| formula | space group | case | method | conduction band minimum below the vacuum level [eV] |
|---|---|---|---|---|
| (100) K2VO2F3 surface | Pnma | 2 O termination above K, F, V and KF, from the bulk band edges | HSE06 hybrid DFT | 2.84 |